Computed values

With PBEsol, we obtain for NaCa2SbO (space group P4/mmm) an elastic Debye temperature of 408.8 K. With HSE06, we obtain for Pt2NiAl (space group P4/mmm, tetragonal) an elastic Debye temperature of 337.1 K. With MACE-MPA-0 (machine-learned potential), we obtain for ordered ThSi0.75Ge0.25Se (space group C2/m, monoclinic) an elastic Debye temperature of 291.1 K. Calculations on HfGeO4 (space group P-421m) with PBEsol yield an elastic Debye temperature of 563.8 K. Calculations on K2NaLiSSe (space group Pmm2) with WC yield an elastic Debye temperature of 271.9 K. Calculations on CaO4 (space group P2/m) with r²SCAN+D3(BJ) yield an elastic Debye temperature of 410.0 K. With rVV10, we obtain for Te2O2I7F (space group P1, triclinic) an elastic Debye temperature of 95.55 K. Calculations on Cd3Zn2S4Se (space group R3m) with PBEsol yield an elastic Debye temperature of 242.3 K. Calculations on Na8Se3O (space group Pm-3m, cubic) with LDA yield an elastic Debye temperature of 290.3 K. Calculations on V6C3N2 (space group C2/m, monoclinic) with PBEsol yield an elastic Debye temperature of 845.0 K. Calculations on ordered Cd0.5Mg0.5S0.25Se0.75 (space group P3m1, trigonal) with LDA yield an elastic Debye temperature of 216.9 K. With PBEsol, we obtain for ordered TiRhSb0.5As0.5 (space group P-4m2, tetragonal) an elastic Debye temperature of 356.2 K. Calculations on Lu3GeSe2 (space group Immm) with PBEsol yield an elastic Debye temperature of 280.4 K. Calculations on ordered Ta0.5Nb0.5P (space group Pmm2, orthorhombic) with PBEsol yield an elastic Debye temperature of 487.6 K. Calculations on Nb2W2C3 (space group Imm2) with PBEsol yield an elastic Debye temperature of 576.6 K. With r2SCAN, we obtain for BaSr3S4 (space group P4/mmm) an elastic Debye temperature of 312.1 K. Calculations on ordered Mg0.5Cd0.5Sc (space group P4/mmm, tetragonal) with HSE06 yield an elastic Debye temperature of 313.8 K. With SevenNet-0+D3(BJ) (machine-learned potential), we obtain for LaPbS2Cl (space group P21/m, monoclinic) an elastic Debye temperature of 145.4 K. Calculations on KIn2 (space group Imma, orthorhombic) with PBEsol yield an elastic Debye temperature of 163.5 K. Calculations on MgPbCdCuTe4 (space group P2/m, monoclinic) with PBEsol yield an elastic Debye temperature of 188.8 K. Calculations on Rh2ZnGe (space group P4/mmm, tetragonal) with HSE06 yield an elastic Debye temperature of 312.0 K. With PBEsol, we obtain for NiSbAs (space group P21/c) an elastic Debye temperature of 317.7 K. With BEEF-vdW, we obtain for KB3S5 (space group P1, triclinic) an elastic Debye temperature of 280.1 K. Calculations on ordered Ga0.5Al1.5AsBi (space group Cm, monoclinic) with PBEsol yield an elastic Debye temperature of 246.9 K.